DFT results

Calculations on polar orthorhombic (Pca21) ZrO$_{2}$ with La on 6.25% of the cation sites and compensating vacancies on 1.56% of the O sites (coherent with the (111) plane of the polar phase at -1% biaxial strain, in its own most stable orientation, one SQS supercell (Zr$_{30}$La$_{2}$O$_{63}$)) with r2SCAN+rVV10 (remark: not checked against measurements) yield a pseudocubic lattice parameter, shortest axis of 5.070 Å, a second-longest pseudocubic lattice parameter of 5.121 Å and a longest edge of the pseudocubic cell of 5.274 Å.

Calculations on antipolar Pbca-HfO$_{2}$ with 6.25% of the host cations replaced by neodymium and 1.56% of the oxygen sites left vacant to compensate (coherent with the (111) plane of the polar phase at -2% biaxial strain, in its own most stable orientation, one SQS supercell (Hf$_{30}$Nd$_{2}$O$_{63}$)) with PBEsol (remark: not checked against measurements) yield a pseudocubic lattice parameter, shortest axis of 4.980 Å, a second-longest pseudocubic lattice parameter of 5.044 Å and a longest edge of the pseudocubic cell of 5.206 Å.